DFT results

## Tl2SnCl6 [Fm-3m]
DFT (PBE) results
calculated VBM–CBM gap: 2.5 eV

## Al4SbAs3 [Amm2]
DFT (PBEsol) results
E<sub>f</sub>: -0.3 eV atom⁻¹